Simulation summary

one P atom on free-standing monolayer h-BN with a single B vacancy whose 3 rim atoms are replaced by O (transition-state structure for through-plane transport) was studied in RPBE-D3(0) on r²SCAN+rVV10 geometries (remark: bonds of the sheet break open), where its magnetic moment from the integrated net spin density equals 1 Bohr magnetons.

Within PBEsol on HSE06 geometries, Re on Si's site in 4H-SiC (P63mc) (4H polytype, charge +2, spin 1/2, on the quasi-cubic site of Si, about C1 symmetry, nucleus: Re with 4 C at 1.94 to 1.95 Å, part of the defect and with the most spin) is found to have a net spin within the atom's Voronoi cell of 0.599 electrons.

the cleavage of the Si–Ge bond by aqueous F⁻ in the SiH2(OH)-Ge(SiH3)3 cluster model of SiGe (associative attack at 1 molar etchant, with 3 more water molecules included explicitly) was studied in ωB97M-V/SMD//B3LYP-D4 (remark: this method missed its lab check; ωB97M-V's barriers for Ge and SiGe are far above those from measured etch rates), where its contribution of the gas-phase electronic energy to Δ‡G at T = 25 °C equals -127.1 kJ/mol, its implicit solvation contribution to the free energy barrier at 25 °C equals 86.0 kJ/mol, its vibrational zero-point term in the activation Gibbs energy at T = 25 °C equals 13.4 kJ/mol, its thermal contribution to the activation enthalpy (excluding zero-point energy) at 25 °C equals -3.6 kJ/mol and its −TΔS‡ at 25 °C equals 64.2 kJ/mol.

Within DFT (r2SCAN), a Zn atom (bonded to 4 O; 3.21 Å from the defect) at an O vacancy (charge 0; the missing O was bonded to 2 In and 2 Zn; nearest metals In at 1.7 Å, Zn at 1.9 Å, Zn at 2.1 Å, In at 2.9 Å and Zn at 3.2 Å) in amorphous In-Zn oxide (In:Zn = 1:5) (remark: not checked against measurements; a learned potential made the glass; it may ionize in a larger cell; with the core hole its sign may differ) is found to have an initial-state contribution to the Zn 1s binding energy shift from the average over Zn atoms in the defect-free film of 0.25 eV and a Zn 1s BE shift (initial state only, same atom, defective minus pristine) of -0.24 eV.

Within rev-vdW-DF2, a single Re adatom on bare β-Mo2N(001) (remark: the same calculation in r2SCAN+rVV10 missed its lab check on barriers; the adatom is metastable, as it's lower once it enters or rearranges the surface; functionals disagree on its spin) is found to have an activation energy for adatom hopping along the easiest direction of 1.138 eV.

An O atom (bonded to 3 In and 1 Zn; 2.69 Å from the defect) at an O vacancy (charge 0; the missing O was bonded to 3 In; nearest metals In at 1.7 Å, In at 2.0 Å, In at 2.3 Å, Ga at 3.0 Å and Ga at 3.5 Å) in amorphous In-Ga-Zn oxide (In:Ga:Zn = 3:2:1) was studied in LAK on r²SCAN geometries (remark: such values missed their lab check; a learned potential made the glass), where its ¹⁷O quadrupole coupling constant (C_Q) equals 3.14 MHz.

the Pd(001)/P4mm-PbZr0.5Ti0.5O3(001)/Pd(001) junction in short circuit (16 cation planes thick, ending in (Zr,Ti)O2 below and PbO above, ordered alloy, fcc Pd strained to fit the film, single domain, polarized away from the top interface, planes counted from the interface that the polarization points away from) was studied in r²SCAN+rVV10 (remark: not checked against measurements; an interface reacted), where its average Bader charge of the cations in cation plane 7 equals 1.40 e, its average Bader charge of the cations in cation plane 8 equals 2.46 e, its average Bader charge of the cations in cation plane 9 equals 1.40 e, its average Bader charge of the cations in cation plane 10 equals 2.46 e, its average Bader charge of the cations in cation plane 11 equals 1.40 e and its average Bader charge of the cations in cation plane 12 equals 2.46 e.

The C–C complex (C_O–C_O) in ferroelectric orthorhombic HfO2 (charge +4, at a 4-fold site of O, C1 symmetry, local vibrational mode: the 3rd highest of 4) was studied in RPBE at r²SCAN's lattice (remark: its lab check passed, but had no case like this), where its vibrational frequency in the harmonic approximation equals 933 cm⁻¹.

Within r²SCAN + T-matrix and Boltzmann transport, a Cl atom occupying a P lattice site (Cl_P) in InP (uncharged defect, chlorine relaxed away from the ideal site, effectively an interstitial with an adjacent vacancy) (remark: this method missed its lab check; rough, as it's largely extrapolated to long waves; rough, as an atom is too loosely held to be harmonic) is found to have a lattice thermal conductivity (LTC) with 1 × 10^21 defects/cm^3 at T = 300 K of 4.67 W/m·K.

Within hybrid DFT (HSE06), Ca on Y's site next to N on O's site in cubic Y2O3 (Ia-3) (charge -1, spin 1/2, on the Y site with 6 O at a mean 2.28 Å, about C1 symmetry, nucleus: O with 4 Y at 2.26 to 2.31 Å, 3.0 Å from the atom with the most spin) is found to have a ¹⁷O isotropic hyperfine coupling constant of -10.3 MHz, an axial component of the ¹⁷O hyperfine tensor, (A∥ − A_iso)/2 of -4.80 MHz, a net spin within the atom's Voronoi cell of 0.028 electrons, a local s-channel spin population (PAW-sphere projection) of 0.001 electrons and a site-projected net spin of p character (PAW sphere) of 0.024 electrons.

TaBr5 on Si-precovered (11.8 nm⁻²), Si-terminated TaSi2(10-12) (slab cell with a surface area of 1.53 nm²) was studied in RPBE//rev-vdW-DF2 (remark: the same calculation in rev-vdW-DF2 missed its lab check on clean surfaces), where its adsorption energy ΔE_ads (exothermic negative) equals -0.04 eV.

Within HSE06 on r²SCAN geometries, an In atom (neighbours O at 2.07, 2.08, 2.10, 2.20 and 2.26 Å; nearest metal Zn at 2.91 Å; 4.96 Å from the defect) at an O vacancy holding one H (charge 0; as H on metal; the missing O was bonded to 1 In and 3 Zn; nearest metals Zn at 1.9 Å, Zn at 2.1 Å, Zn at 2.3 Å, In at 2.5 Å and Ga at 3.7 Å) in InGaZnO4 (amorphous, quench rate = 270 K/ps) (remark: not checked against measurements; a learned potential made the glass; the structure isn't a minimum in HSE06; this method's Ga and In couplings were 30 to 70% too small in two measured radicals; the isotropic part lacks core polarization; this form is never the stable one in HSE06) is found to have an isotropic ¹¹⁵In HFCC of 97.0 MHz, a ¹¹⁵In A-tensor principal value (smallest by absolute value) of 90.0 MHz, a ¹¹⁵In hyperfine coupling tensor principal component (intermediate in magnitude) of 91.0 MHz and a largest-magnitude principal value of the ¹¹⁵In hyperfine tensor of 111 MHz.

The Zn–vacancy complex (Zn_Ga–Vac_Ga) in GaN (total magnetic moment 1 μB for q = +1 and 0 μB for q = 0) was studied in DD-r²SCAN (remark: the same atoms are lower as another defect), where its generalised configuration coordinate offset ΔQ between the +1 and 0 charge states equals 1.86 amu^½ Å and its ΔR_max between charge states +1 and 0 equals 0.13 angstrom.

Within r²SCAN + Kubo-Greenwood on PBEsol geometries, B atoms randomly occupying interstitial sites in Co (P63/mmc) (12.0 defects per 100 lattice sites, initialized ferromagnetically, no phonons, orientationally averaged, Mott two-current model without spin mixing) (remark: not checked against measurements; spin mixing could raise it; functionals differ widely on it; from only two cells; many defects may have changed form on relaxing; a cell changed shape, which a film might not allow; this functional tends to overestimate metals' moments) is found to have a residual resistivity ρ_0 of 60.4 uOhm cm and a ρ_res/c (c = defect concentration) of 5.0 μΩ cm per % of sites.

CH2OH_ad on the iridium (211) facet already bearing Cp ligands at a surface density of 1.6 nm⁻² (slab cell with a surface area of 1.82 nm²) was studied in r²SCAN+rVV10//rev-vdW-DF2 (remark: the same calculation in rev-vdW-DF2 missed its lab check on clean surfaces), where its formation energy relative to CH4(g), H2O(g) and H2(g) equals 0.33 eV.

A surface O atom (bonded to H, and to B of the adsorbate; donating an H bond to O; 0.5 Å above the adsorbate-free surface's top heavy atom) beside reacted BCl3 (split into BCl2HO (with OH from the slab, with no bond to the surface) and Cl (on Ge)) on germanium (100) surface (2×1) whose dimers each carry one hydrogen atom and one OH group, with all the groups on the same side of the row (adsorption density 0.78 nm⁻²) was studied in r²SCAN+rVV10 (remark: other products may be lower), where its O-H bond distance equals 0.99 angstrom, its O(surface)-B(adsorbate) bond distance equals 1.33 angstrom and its H···acceptor distance of the hydrogen bond donated to O equals 1.63 angstrom.

Within LAK on r²SCAN geometries, a Zn atom (bonded to 5 O; to 4 O without the defect; 2.62 Å from the defect) at interstitial H (charge -1; as a hydroxyl; nearest metals Zn at 2.2 Å, Zn at 2.5 Å, Zn at 2.6 Å, In at 2.8 Å and In at 2.9 Å) in amorphous InZnO_x (In/Zn = 1/2) (remark: such values missed their lab check; a learned potential made the glass; it may ionize in a larger cell; metals trap two of the electrons, and in HSE06 such forms are almost never as stable as charge +1) is found to have a ⁶⁷Zn quadrupole coupling constant (C_Q) of 16.3 MHz.

Within ωB97M-V//r²SCAN+rVV10, the reaction N2H4 → NHNH2* + H* (dissociative adsorption) on adsorbate-free InAs(110) (in-plane supercell area 1.57 nm²) (remark: r2SCAN+rVV10 missed its lab check on barriers) is found to have an E_a (relative to the adsorbed state) of 2.16 eV, an apparent barrier referenced to separated reactants of 0.92 eV and an activation energy for the back reaction of 0.29 eV.

Within HSE06 ΔSCF on r²SCAN geometries, the O–Y complex (O_N–Y_Al) in AlN (charge +1, atom: Y with 4 N at 2.14 to 2.87 Å and 1 O at 2.19 Å, part of the defect) (remark: such values missed their lab check, which had only other elements) is found to have an Y 3d core-level binding energy shift relative to substitutional Y on the Al site in charge state 0 of 1.12 eV.

a single H trapped in an O vacancy in amorphous In2O3 (150-atom models) was studied in hybrid DFT (HSE06) (remark: a learned potential made the glass; not checked against measurements), where its standard deviation among sites of the energy per H to fill the vacancy from gaseous H2, empty vacancy at q = 0, filled vacancy at q = +1, Fermi level at the conduction band edge equals 0.58 eV and its standard deviation among sites of the energy per H to fill the vacancy from gaseous H2, empty vacancy at q = +2, filled vacancy at q = +1, Fermi level at the conduction band edge equals 0.27 eV.

H2O* decomposition to OH* and H* on the (10-15) face of ruthenium carrying 1.8 acetylacetonate groups per square nanometer (1.69 nm² cell, acac: acetylacetonate) was studied in r²SCAN+rVV10//rev-vdW-DF2 (remark: the same calculation in rev-vdW-DF2 missed its lab check on clean surfaces' barriers), where its activation energy from the adsorbed reactant equals 1.11 eV.

FE Hf0.5Zr0.5O2(111) (Pca2_1) between (111)-oriented rhodium plates with no voltage across them (6 cation planes thick, ordered alloy, fcc Rh strained to fit the film, abrupt single-domain model, polarization counted from cubic fluorite, with 1/2 N added for each outermost cation at its top interface, polarized away from the top interface) was studied in TASK on r²SCAN+rVV10 geometries (remark: not checked against measurements), where its electric field in the film perpendicular to the interfaces (positive in the polarisation direction) equals -3.6 MV/cm.

The recoil ejection of Mo from the surface of 1L MoS2 with 0.7 O_S substitutions per nm² (kick along the outward normal to Mo, 5 Mo-S and 1 Mo-O bonds to the surface, 1.63 Å below the highest atom, 1.40 nm² cell at 0 K) was studied in RPBE on r²SCAN geometries (remark: not checked against measurements), where its ΔE for removal of neutral Mo to infinity (all atoms frozen) equals 13.09 eV.

Within HSE06 (partly with r²SCAN force constants) + T-matrix, a manganese substitutional in cubic diamond (C) (charge state -1) (remark: not checked against measurements; from a small supercell, whose images affect the defect strongly) is found to have a lowest-lying phonon scattering resonance frequency, phase-shift derived, sharp or broad of 8.9 THz.